{"compound": "gaseous SnMeI", "system": "name: iodo(methyl)tin", "method": "CCSD(T)//ωB97X-D3(BJ)", "remark": "not checked against measurements", "vertical ionization energy [eV]": 8.48, "adiabatic ionization energy [eV]": 8.30, "adiabatic electron affinity [eV]": 1.40}
{"compound": "hydroxylated m-HfO2(-111) slab with 2.3 singly coordinated and 2.3 bridge-bonded OH groups per nm² of surface", "system": "N atom (bonded to 2 C and Hf, and to Hf of the surface; one of 2 alike) of intact adsorbed Hf(NMe2)4, at a coverage of 0.76/nm²", "method": "r2SCAN ΔSCF on r2SCAN+rVV10 geometries", "remark": "its lab check passed, but had no case like this; at best metastable, as a reacted form is lower", "core-level N 1s binding energy (from the vacuum level of the adsorbate-free surface, calibrated to one measured line) [eV]": 402.76}
{"compound": "α-quartz SiO2", "space_group": "No. 154", "system": "F_O-F_O complex, most stable configuration of each charge state", "method": "DFT-HSE06", "remark": "the pair may not be bound; not checked against measurements", "change in formation energy at a hydrostatic volume change of -1.5% (charge +2, Fermi level at the valence band top) [meV]": -43, "change in formation energy at a hydrostatic volume change of +1.5% (charge +2, Fermi level at the valence band top) [meV]": 55, "change in formation energy at -2% biaxial strain in the (001) plane (charge +2, Fermi level at the valence band top) [meV]": -121, "change in formation energy at +2% biaxial strain in the (001) plane (charge +2, Fermi level at the valence band top) [meV]": 168, "change in formation energy at -1% strain under uniaxial stress along [100] in the most favourable orientation (charge +2, Fermi level at the valence band top) [meV]": -71, "change in formation energy at +1% strain under uniaxial stress along [100] in the most favourable orientation (charge +2, Fermi level at the valence band top) [meV]": 21}
{"compound": "clean Mo(110) surface", "system": "reaction [C4H9O3P]H* + MoOCl4 → [C4H9O3P]MoOCl3* + HCl at a full inhibitor layer of butylphosphonic acid (bound by BuPO3H2 → PC4H10O3* + ½ H2; 5.9 per nm²), cell footprint 1.54 nm², gas pressure set to 10 Pa", "method": "transition-state theory on rev-vdW-DF2//r2SCAN+rVV10", "remark": "not checked against measurements; each molecule is taken to wait as the bound ion; from a constrained structure, not a true saddle; its electronic state is in doubt; the adsorbed precursor is ionized, so this holds only at about one per cell; with estimated vibrations", "Arrhenius activation energy of the reaction from the adsorbed state (400 °C) [eV]": 5.13, "log10 of the rate constant of the reaction from the adsorbed state in s⁻¹ (400 °C)": -26.2}
{"compound": "Ag", "space_group": "Fm-3m", "system": "Se on Ag's site at the intrinsic stacking fault on (111), relative to its site in the bulk", "method": "r2SCAN (VASP)", "remark": "not checked against measurements", "site energy (1.2 Å from the fault's middle, in hexagonal stacking) [eV]": -0.060, "site energy (3.6 Å from the fault's middle, in cubic stacking) [eV]": -0.031, "site energy (5.9 Å from the fault's middle, in cubic stacking) [eV]": -0.008, "site energy (10.7 Å from the fault's middle, in cubic stacking) [eV]": -0.002}
{"compound": "elementary step *Al(CH3CH(CH2)CH3)(acac) → *Al(CH3CH(CH2)CH3) + *acac on the Al/Ni termination of NiAl(110)", "system": "acac: acetylacetonate", "method": "rev-vdW-DF2", "remark": "DFT didn't follow the whole path", "Al-O distance in the transition state (breaking bond) [Å]": 2.57, "magnitude of the transition state's imaginary frequency (rigid slab) [cm-1]": 46, "net Bader charge on the adsorbate in the transition state [e]": -0.25, "zero-point correction to the forward barrier [eV]": -0.01}
{"compound": "SiCl overlayer on Co(0001)", "system": "periodic surface cell of 0.85 square nanometres", "method": "rev-vdW-DF2", "remark": "not checked against measurements; lies above a mixture of thinner and denser layers in rev-vdW-DF2", "mean formation energy per adsorbate (3.5 per nm², against SiH4(g), HCl(g) and H2(g)) [eV]": -2.07}
{"compound": "isolated In⁰–Lu⁰ atom pair", "system": "lowest electronic state obtained, classical binary collision, repulsive part of the potential only, energy in the centre-of-mass frame", "method": "scalar-relativistic MP2", "remark": "not checked against measurements", "momentum-transfer cross section (at 100 eV) [Å²]": 5.39}
{"compound": "LuCuSi", "space_group": "P63/mmc", "system": "r2SCAN structure", "method": "HSE06 + Boltzmann transport with a constant relaxation time", "remark": "the same calculation in r2SCAN missed its lab check on Hall coefficients for a constant mean free path; the mean Hall coefficient's sign depends on the scattering that is assumed", "ordinary weak-field Hall coefficient at 295 K (negative if electron-like) (field along a) [×10⁻¹⁰ m³/C]": 19.4, "ordinary weak-field Hall coefficient at 295 K (negative if electron-like) (field along c) [×10⁻¹⁰ m³/C]": 11.5, "ordinary weak-field Hall coefficient at 295 K (negative if electron-like) (averaged over directions) [×10⁻¹⁰ m³/C]": 16.8}
{"compound": "gaseous InHBr2", "system": "name: dibromohydridoindium", "method": "r2SCAN-D4//ωB97X-D3(BJ)", "remark": "not checked against measurements", "vertical ionization energy [eV]": 10.06, "adiabatic ionization energy [eV]": 9.69, "vertical electron affinity [eV]": 0.61, "adiabatic electron affinity [eV]": 1.88, "anion vertical detachment energy [eV]": 2.76}
{"compound": "free-standing (011) slab of polar orthorhombic (Pca21) Hf0.5Zr0.5O2 with 8 cation layers", "system": "polar axis along c, alternating Hf and Zr planes, 3 H2O adsorbed on each surface and 1 H⁺ transferred from the positive to the negative surface per 37 Å² cell", "method": "r2SCAN on r2SCAN+rVV10 geometries", "remark": "not checked against measurements; sensitive to the arrangement of H", "vacuum level at the polarization's positive face minus that at its negative face [eV]": 0.83}
{"compound": "pseudomorphic Zr on TiN(111), with a full layer of O in the places of the next N", "system": "3 monolayers", "method": "r2SCAN+rVV10", "remark": "an idealized termination", "work function [eV]": 4.45, "shortest distance from the first layer to substrate O [Å]": 2.33, "Bader charge per atom of the first layer [e]": 0.63, "magnitude of the top layer's Hirshfeld spin moment per atom [μB]": 0.52, "top layer's d-band centre relative to the Fermi level [eV]": 1.66}
{"compound": "the reaction CH3C* → CH3* + C* on Al-terminated Al3Ta(110)", "method": "harmonic transition-state theory on optB88-vdW//rev-vdW-DF2", "remark": "the same calculation in rev-vdW-DF2 missed its lab check on barriers; a lower minimum than the products' lies just after the saddle", "log10 of the backward rate constant in s⁻¹ (300 °C, per site at unit coverages)": 1.7}
{"compound": "the gas-phase reaction ZnMe(OiPr) → ZnHMe + Me2CO", "method": "PBE0-D3(BJ)", "remark": "not checked against measurements", "reaction enthalpy at 298 K [kJ/mol]": 93.9, "reaction entropy at 298 K and 1 bar [J/(mol K)]": 152}
{"compound": "oxygen vacancy in amorphous In–Ga–Zn–O (In:Ga:Zn = 5:1:6)", "system": "electron chemical potential at the CBM, ½O2 as the reservoir", "method": "DFT-HSE06", "remark": "a learned potential made the glass; not checked against measurements; some of its traps are shallow in r2SCAN, and may ionise in a larger cell", "standard deviation over sites of the formation energy (charge 0) [eV]": 0.42}
{"compound": "wurtzite-type GaN with magnesium substituted on 16.7% and zirconium on 16.7% of the cation sites", "system": "fully relaxed Ga32Mg8Zr8N48 supercell, one special quasi-random structure", "method": "DFT (LDA)", "remark": "the same calculation in r2SCAN+rVV10 missed its lab check", "optical permittivity perpendicular to c": 6.17, "optical permittivity along c": 6.36}
{"compound": "monoclinic ZrO2", "space_group": "No. 14", "system": "S_O, most stable configuration of each charge state", "method": "DFT-r2SCAN", "remark": "not checked against measurements", "relaxation volume (charge +2, Fermi level at the valence band top) [Å³]": 6.2, "relaxation volume (charge +2, Fermi level at the conduction band bottom) [Å³]": 6.4, "slope of the formation energy with tensile biaxial strain in the (001) plane (charge +2, Fermi level at the valence band top) [meV/%]": -179, "slope of the formation energy with tensile strain under uniaxial stress along [100] (charge +2, Fermi level at the valence band top) [meV/%]": 1}
{"compound": "gas-phase dissociation Ti(MeCp)F3⁻ → Ti(MeCp)F2 + F⁻", "method": "ωB97M-V//ωB97X-D3(BJ)", "remark": "not checked against measurements", "dissociation energy at 0 K [eV]": 3.20}
{"compound": "gaseous Ir(SiH3)(CO)4", "system": "name: tetracarbonyl(silyl)iridium", "method": "B2GP-PLYP-D3(BJ)//ωB97X-D3(BJ)", "remark": "not checked against measurements", "vertical ionization energy [eV]": 9.24, "adiabatic ionization energy [eV]": 7.98, "adiabatic electron affinity [eV]": 0.87, "anion vertical detachment energy [eV]": 1.94}
{"compound": "Si(nPr)(OMe)3 adsorbed on bare Ru(0001)", "system": "associative (non-dissociative) adsorption at 0.63 nm⁻²", "method": "rev-vdW-DF2", "remark": "the same calculation in r2SCAN+rVV10 missed its lab check", "adsorption energy (negative if bound) [eV]": -1.53}
{"compound": "P impurity at the Σ9 (221)[1-10] symmetric tilt grain boundary in face-centered cubic Ir", "system": "substitutional at the most compressed Ir site, one solute per 0.89 nm²", "method": "DFT-r2SCAN", "remark": "this method missed its lab check", "segregation energy from a substitutional site in bulk Ir (negative if bound) [eV]": -0.18}
{"compound": "isolated Ge⁰–Xe⁰ atom pair", "system": "pair potential normalized to the Coulomb repulsion of the bare nuclei, lowest electronic state obtained", "method": "scalar-relativistic r2SCAN", "remark": "not checked against measurements", "screening function (2.2 Å apart)": 0.000171, "screening function (2.4 Å apart)": 6.7e-05, "screening function (2.6 Å apart)": 1.42e-05, "screening function (2.8 Å apart)": -9.92e-06, "screening function (3 Å apart)": -1.87e-05}
{"compound": "Ta-terminated rock-salt TaN(111) / C54 TiSi2(001) junction", "system": "bottom first and top last, 7:3 matched surface cells, strain ε_max = 0.3%, close-packed directions offset by 18° from each crystal to the one above, unit cell with a shortest and c longest", "method": "LAK + Landauer transport", "remark": "the same calculation in r2SCAN missed its lab check on sharp joins of pure metals; an idealized interface", "specific resistance [fΩ m²]": 2.48, "mean electron reflection probability (incident from the lower TaN) [%]": 83.9, "mean electron reflection probability (incident from the upper TiSi2) [%]": 50.3, "Landauer conductance per area [×10¹⁵ S/m²]": 0.2708}
{"compound": "CH2CHC* → CHCHC* + H* on the N-terminated ε-TaN(10-11) surface", "method": "harmonic transition-state theory on optB88-vdW//rev-vdW-DF2", "remark": "the same calculation in rev-vdW-DF2 missed its lab check on barriers", "log10 of the forward rate constant in s⁻¹ (200 °C)": 1.8, "log10 of the forward rate constant in s⁻¹ (300 °C)": 3.8, "log10 of the forward rate constant in s⁻¹ (400 °C)": 5.3, "log10 of the backward rate constant in s⁻¹ (300 °C, per site at unit coverages)": 1.8}
{"compound": "reaction Mo(C6H6)* → Mo(cyclo[CCHCHCHCHCH])* + H* on Si-terminated tetragonal MoSi2(112)", "method": "harmonic transition-state theory on RPBE//rev-vdW-DF2", "log10 of the forward rate constant in s⁻¹ (200 °C)": -6.0, "log10 of the forward rate constant in s⁻¹ (300 °C)": -2.7, "log10 of the forward rate constant in s⁻¹ (400 °C)": -0.3, "log10 of the backward rate constant in s⁻¹ (300 °C, per site at unit coverages)": -4.1}
{"compound": "periclase (MgO)", "system": "Li_Mg, q = -1, n_def = 1 × 10²⁰ cm⁻³, no scattering by free carriers", "method": "r2SCAN + T-matrix and Boltzmann transport", "remark": "this method missed its lab check on dopants that give free carriers; the defect's scattering is probably a little low", "mean phonon-defect scattering rate from the force-constant change alone (2 THz) [ns⁻¹]": 0.074, "mean phonon-defect scattering rate from the force-constant change alone (3 THz) [ns⁻¹]": 0.65, "mean phonon-defect scattering rate from the force-constant change alone (4 THz) [ns⁻¹]": 6.7, "mean phonon-defect scattering rate from the force-constant change alone (6 THz) [ns⁻¹]": 87, "mean phonon-defect scattering rate from the force-constant change alone (8 THz) [ns⁻¹]": 47, "mean phonon-defect scattering rate from the force-constant change alone (12 THz) [ns⁻¹]": 94}
{"compound": "isolated Ta atom on pristine W2N(001) (tetragonal, prototype β-Mo2N)", "method": "rev-vdW-DF2", "remark": "the surface is metastable, as it has a lower form", "distance to the nearest N atom (at the easiest hop's saddle) [Å]": 2.42, "height above the clean surface's outermost atom (at the easiest hop's saddle) [Å]": 1.62, "Bader charge (at the easiest hop's saddle) [e]": 0.41, "magnitude of its Hirshfeld spin moment (at the easiest hop's saddle) [μB]": 0.00}
{"compound": "isolated Se⁰–Cd⁰ atom pair", "system": "spin treatment: unrestricted, state: lowest found", "method": "scalar-relativistic r2SCAN", "expectation value of S² (2.2 Å apart)": 0.00, "expectation value of S² (2.4 Å apart)": 0.00}
{"compound": "dissociative electron ionisation of an isolated MoCl(CO)5 molecule into MoCl(CO)4⁺, neutral CO and 2 outgoing electrons", "method": "r2SCAN-D4//ωB97X-D3(BJ)", "remark": "not checked against measurements; a ground state's spin is unsure", "thermochemical threshold energy at 0 K [eV]": 9.27}
{"compound": "surface decomposition of CHNH2* to CHNH* + H* on the Al termination of RuAl(100)", "method": "rev-vdW-DF2", "remark": "not checked against measurements", "reaction energy (each species adsorbed separately) [eV]": -0.53}
{"compound": "wurtzite Al0.67Sc0.33N with Mg on 4.17% of the cation sites and Si on 4.17% of the cation sites", "system": "stress-free, one quasi-random Al28Sc16Si2Mg2N48 cell", "method": "DFT-r2SCAN", "remark": "not checked against measurements", "lattice constant a [Å]": 3.265, "lattice constant c [Å]": 5.026}
{"compound": "w-AlN", "system": "P_Al, neutral, defect concentration 1 × 10²⁰ cm⁻³", "method": "HSE06 (partly with r2SCAN force constants) + T-matrix and Boltzmann transport", "remark": "the same calculation in r2SCAN missed its lab check", "lattice thermal conductivity at 300 K (perpendicular to c) [W/(m K)]": 144, "lattice thermal conductivity at 300 K (along c) [W/(m K)]": 127}